Computed values

We ran DFT-r2SCAN on the (20-21) facet of ZrOsSi in P-62m, no. 189 and found that its electron work function is 4.21 eV.